Task: estimate the ωB97M-V//ωB97X-D3(BJ) result for the gas-phase dissociative ionization e⁻ + SiF(NMe2)2 → Si(NMe2)2 + F⁺ + 2 e⁻ (remark: not checked against measurements).
Answer: minimum energy thermochemically required for the reaction at 0 K 21.96 eV